{"compound": "amorphous gallium-zinc oxide (5:1 Ga:Zn)", "system": "Ga atom (bonded to 5 O; 3.70 Å from the defect) at interstitial H (charge +1; as a hydroxyl; nearest metals Ga at 2.4 Å, Ga at 2.5 Å, Ga at 2.7 Å, Ga at 3.1 Å and Ga at 3.4 Å)", "method": "r2SCAN meta-GGA", "remark": "such values missed their lab check; a learned potential made the glass; includes a lasting rearrangement of the glass", "gallium-71 quadrupolar coupling C_Q [MHz]": -10.4, "electric field gradient asymmetry parameter": 0.70}
{"compound": "amorphous Ga-Zn oxide (Ga:Zn = 2:1)", "system": "Ga atom (bonded to 5 O at 1.86 to 2.03 Å), defect-free, quenched sample 4", "method": "HSE06 on r²SCAN geometries", "remark": "such values missed their lab check; a learned potential made the glass", "gallium-71 quadrupolar coupling C_Q [MHz]": -8.4}
{"compound": "amorphous Ga2O3", "system": "Ga atom (bonded to 5 O; 2.43 Å from the defect) at an O vacancy holding one H (charge +1; as H on metal; the missing O was bonded to 3 Ga; nearest metals Ga at 1.8 Å, Ga at 2.1 Å, Ga at 2.4 Å, Ga at 3.2 Å and Ga at 3.5 Å)", "method": "LAK on r²SCAN geometries", "remark": "such values missed their lab check; a learned potential made the glass", "gallium-71 quadrupolar coupling C_Q [MHz]": 18.3}
{"compound": "In-Ga-Zn oxide (amorphous, 1:4:1 metal atomic ratio)", "system": "Ga atom (bonded to 6 O at 1.88 to 2.20 Å), no defects, quench #7", "method": "r2SCAN meta-GGA", "remark": "such values missed their lab check; a learned potential made the glass; the sign means little, as η is near 1", "gallium-71 quadrupolar coupling C_Q [MHz]": -19.0, "electric field gradient asymmetry parameter": 0.93}
{"compound": "amorphous indium-gallium oxide (1:2 In:Ga)", "system": "Ga atom (bonded to 5 O; 3.96 Å from the defect) at an O vacancy holding two H (charge 0; as two H on metals; the missing O was bonded to 3 Ga; nearest metals Ga at 1.9 Å, Ga at 2.3 Å, Ga at 2.7 Å, Ga at 3.0 Å and Ga at 3.3 Å)", "method": "r2SCAN meta-GGA", "remark": "such values missed their lab check; a learned potential made the glass; includes a lasting rearrangement of the glass", "gallium-71 quadrupolar coupling C_Q [MHz]": -25.5, "electric field gradient asymmetry parameter": 0.40}